In the lab, InN (P63mc) shows a band gap of 0.7 eV (300 K, direct). r2SCAN+D4 gives w-InN (remark: doubtful: so small a gap may close between the k-points) a computed energy band gap of 0.1 eV.
DFT (LDA) gives TaMo (#65) (+1.2% shear strain between [100] and [010]) a density of electronic states g(E) within roughly 0.2 eV on either side of the Fermi level of 0.642 states/eV per atom, a Fermi velocity averaged over the Fermi surface of 7.225 10⁵ m/s, an E_strained − E_unstrained of 0.401 meV per atom and a shear stress of 0.654 GPa.
SevenNet-0 (machine-learned potential) predicts that LaSc5Al2O12 (#8) has a volume of 12 Å³ per atom.
PBE0@PBE gives K2TaSbO6 (#123) a computed energy band gap of 3.1 eV.
MACE-MPA-0 (machine-learned potential) gives Mg3SnZn2O6 (#8) a volume of 13 Å³ per atom.
EDIP (force field) predicts that 8H-SiC (P63mc) (-1.5% uniaxial strain along [0001]) has an E_strained − E_unstrained of 2.995 meV per atom and a stress along the uniaxial loading direction (positive for tension) of -6.171 GPa.
PET-MAD-S 1.6 (machine-learned potential) predicts that InB4N5 (R3m) has a lowest zone-center optical phonon frequency (negative if imaginary) of 57.28 cm^-1.
MACE-MPA-0+D3(BJ) (machine-learned potential) predicts that Sr2TiPbO6 (#225) (remark: without LO-TO splitting) has a highest optical phonon frequency at Γ of 774 cm^-1.